First-principles data

crystal & case & method & remark & result \\
\hline
H₃O⁺-mediated Hf–O bond hydrolysis in Hf(OH)₂F–OHf(OH)₃ (HfO₂ cluster model) in aqueous solution & microsolvated by 3 additional H2O, c(etchant) = 1 mol/L, bond hydrolysis & r2SCAN-D4/SMD//B3LYP-D4 & this method missed its lab check; the metal has fewer neighbors than in many solids, so may react far more easily than its film; the metal may hold too few waters; ωB97M-V's barriers on metals are below measured ones; forms with a further bridge, which can be much lower, were left out & Gibbs energy barrier at 25 °C (largest rise from the reactants or any minimum reached first) 58.7 kJ/mol; log10 of the Eyring rate per bond in s⁻¹ (25 °C, 1 mol/L of etchant) 2.5 \\
acid-assisted (H₃O⁺) Si–N bond breaking by H2O at Si(OH)₂-NH in the Si3N4 model ring Si(OH)₂NH(SiH₂NH)₃ in aqueous medium & associative pathway, 3 additional explicit waters, etchant concentration 1 mol/L & r2SCAN-D4/SMD//B3LYP-D4 & this method missed its lab check; ωB97M-V's Si-N barriers are far below those from measured etch rates & Gibbs energy barrier at 25 °C (largest rise from the reactants or any minimum reached first) 41.0 kJ/mol; log10 of the Eyring rate per bond in s⁻¹ (25 °C, 1 mol/L of etchant) 5.6 \\
H₃PO₄-induced Si–H bond breaking in the silicon model cluster Si(SiH₃)₃–H in water & extra explicit H2O: 3, etchant: 1 mol/L, pathway: direct, no adduct & ωB97M-V/C-PCM//B3LYP-D4 & this method missed its lab check & Gibbs energy barrier at 25 °C (largest rise from the reactants or any minimum reached first) 132.9 kJ/mol; log10 of the Eyring rate per bond in s⁻¹ (25 °C, 1 mol/L of etchant) -10.5 \\
Sc-O bond breaking by HCl(aq) in Sc₂O₃ modeled as a Sc(OH)F(H₂O)-OSc(OH)₂(H₂O) cluster & 1 M preassembled etchant plus 3 more explicit water molecules, initial binding of the incoming ligand at the metal, not the lowest channel identified & LC-ωPBE-D3(BJ)/SMD//B3LYP-D4 & this method missed its lab check; the vibrations don't confirm a saddle; the metal has fewer neighbors than in many solids, so may react far more easily than its film; the metal may hold too few waters; ωB97M-V's barriers on metals are below measured ones; forms with a further bridge, which can be much lower, were left out & Gibbs energy barrier at 25 °C (largest rise from the reactants or any minimum reached first) 61.0 kJ/mol \\
the aqueous cleavage of the Si-O bond of Si(OH)F2-OSiH3 (a cluster model of SiO2) by HF2⁻ with NH4⁺ & 3 further explicit waters, etchant at 1 mol/L, its parts already together, an alternative to the lowest path found, associative path & r2SCAN-D4/SMD//B3LYP-D4 & this method missed its lab check & Gibbs energy barrier at 25 °C (largest rise from the reactants or any minimum reached first) 37.4 kJ/mol \\
cleavage of the Ge–Ge bond in the Ge cluster model GeH(GeH₃)(OH)-GeH₃ by aqueous HF₂⁻ & extra explicit H2O: 3, etchant: 1 mol/L, pathway: direct, no adduct & ωB97M-V/SMD//B3LYP-D4 & this method missed its lab check; ωB97M-V's barriers for Ge and SiGe are far above those from measured etch rates & Gibbs energy barrier at 25 °C (largest rise from the reactants or any minimum reached first) 124.6 kJ/mol; log10 of the Eyring rate per bond in s⁻¹ (25 °C, 1 mol/L of etchant) -9.0; log10 of the second-order Eyring rate constant per bond in L mol⁻¹ s⁻¹ (25 °C, dilute limit) -9.0 \\
the aqueous cleavage of the Si-O bond of Si(OSiH3)(OH)2-OSiH3 (a cluster model of SiO2) by OH⁻ with N(CH3)4⁺ & 3 further explicit waters, etchant at 1 mol/L, its parts already together, associative path & ωB97M-V/SMD//B3LYP-D4 & this method missed its lab check & Gibbs energy barrier at 25 °C (largest rise from the reactants or any minimum reached first) 57.5 kJ/mol; log10 of the Eyring rate per bond in s⁻¹ (25 °C, 1 mol/L of preassociated etchant) 2.7 \\
the aqueous cleavage of the Ge-H bond of GeH(GeH3)2-H (a cluster model of germanium) by water (helped by F⁻) & 3 further explicit waters, etchant at 1 mol/L, direct path with no adduct & ωB97M-V/C-PCM//B3LYP-D4 & this method missed its lab check; ωB97M-V's barriers for Ge and SiGe are far above those from measured etch rates & Gibbs energy barrier at 25 °C (largest rise from the reactants or any minimum reached first) 157.0 kJ/mol; log10 of the Eyring rate per bond in s⁻¹ (25 °C, 1 mol/L of etchant) -14.7 \\
the aqueous cleavage of the Sn-O bond of Sn(OH)3-OSi(OH)3 (a cluster model of a silicate of Sn) by F⁻ & 3 further explicit waters, etchant at 1 mol/L, a path on which the metal first binds the new group & PBE0-D3(BJ)/SMD//B3LYP-D4 & this method missed its lab check; the metal has fewer neighbors than in many solids, so may react far more easily than its film; the metal may hold too few waters; ωB97M-V's barriers on metals are below measured ones; forms with a further bridge, which can be much lower, were left out & Gibbs energy barrier at 25 °C (largest rise from the reactants or any minimum reached first) 29.2 kJ/mol; log10 of the Eyring rate per bond in s⁻¹ (25 °C, 1 mol/L of etchant) 7.7 \\
rupture of the Y–O linkage of Y(OH)₂(H₂O)–OSi(OH)₃ (a molecular model of yttrium silicate) on reaction with H₃PO₄ in water & 3 addl. explicit H2O, 1 M etchant, alt. path (not lowest found), ligand association at the metal first & LC-ωPBE-D3(BJ)/SMD//B3LYP-D4 & this method missed its lab check; the metal has fewer neighbors than in many solids, so may react far more easily than its film; the metal may hold too few waters; ωB97M-V's barriers on metals are below measured ones; forms with a further bridge, which can be much lower, were left out & Gibbs energy barrier at 25 °C (largest rise from the reactants or any minimum reached first) 53.7 kJ/mol \\
H₃O⁺-mediated In–O bond hydrolysis in In(OH)₂(H₂O)–OIn(OH)₂(H₂O) (In₂O₃ cluster model) in aqueous solution & microsolvated by 3 additional H2O, c(etchant) = 1 mol/L, bond hydrolysis & ωB97M-V/C-PCM//B3LYP-D4 & this method missed its lab check; the metal has fewer neighbors than in many solids, so may react far more easily than its film; the metal may hold too few waters; ωB97M-V's barriers on metals are below measured ones; forms with a further bridge, which can be much lower, were left out & Gibbs energy barrier at 25 °C (largest rise from the reactants or any minimum reached first) 65.8 kJ/mol; log10 of the Eyring rate per bond in s⁻¹ (25 °C, 1 mol/L of etchant) 1.3 \\
cleavage of the Sc–O bond by H₂O₂ (O–O bond retained) in water for the Sc(OH)₂(H₂O)-OSc(OH)₂(H₂O) cluster model of Sc₂O₃ & 3 added explicit waters, c(etchant) = 1 mol/L, via initial addition of the new group to the metal & LC-ωPBE-D3(BJ)/SMD//B3LYP-D4 & this method missed its lab check; the metal has fewer neighbors than in many solids, so may react far more easily than its film; the metal may hold too few waters; ωB97M-V's barriers on metals are below measured ones; forms with a further bridge, which can be much lower, were left out & Gibbs energy barrier at 25 °C (largest rise from the reactants or any minimum reached first) 43.2 kJ/mol; log10 of the Eyring rate per bond in s⁻¹ (25 °C, 1 mol/L of etchant) 5.2 \\
oxidative reaction between the HO₂⁻ ion and the Si–H bond of Si(SiH₃)₃–H (a molecular model of silicon) in aqueous medium & multistep oxidation in 1 M etchant with 3 extra explicit solvent waters & ωB97M-V/C-PCM//B3LYP-D4 & this method missed its lab check; probably too high, as this functional overestimates saddles with a long O-O bond & Gibbs energy barrier at 25 °C (largest rise from the reactants or any minimum reached first) 84.9 kJ/mol; log10 of the Eyring rate per bond in s⁻¹ (25 °C, 1 mol/L of etchant) -2.1 \\
the aqueous cleavage of the Si-O bond of Si(OH)3-OSi(OH)F2 (a cluster model of SiO2) by HF2⁻ & 3 further explicit waters, etchant at 1 mol/L, associative path & ωB97M-V/C-PCM//B3LYP-D4 & this method missed its lab check & Gibbs energy barrier at 25 °C (largest rise from the reactants or any minimum reached first) 30.4 kJ/mol; log10 of the Eyring rate per bond in s⁻¹ (25 °C, 1 mol/L of etchant) 7.5 \\
aqueous cleavage of the Si-O bond of SiF3-OGe(OH)3 (a cluster model of SiGe's oxide) by water (helped by H3PO4) & 3 additional explicit H₂O, etchant at 1 mol L⁻¹, alternative pathway (associative) rather than the lowest found & r2SCAN-D4/SMD//B3LYP-D4 & this method missed its lab check & Gibbs energy barrier at 25 °C (largest rise from the reactants or any minimum reached first) 41.5 kJ/mol \\
aqueous OH⁻ etch step on SiN_x (cage cluster Si₄(NH)₆, Si-N bond broken at corner SiF-NH, other corners H-passivated) & associative pathway, 3 additional explicit waters, etchant concentration 1 mol/L & LC-ωPBE-D3(BJ)/SMD//B3LYP-D4 & this method missed its lab check; ωB97M-V's Si-N barriers are far below those from measured etch rates & Gibbs energy barrier at 25 °C (largest rise from the reactants or any minimum reached first) 56.3 kJ/mol; log10 of the Eyring rate per bond in s⁻¹ (25 °C, 1 mol/L of etchant) 2.9 \\